First-principles data

rhombohedral Ca₂LaAg₂Al₇ (R-3m, no. 166) was studied in TPSS, where its average DOS within approximately ±0.4 eV of the Fermi level equals 0.410 states/eV per atom.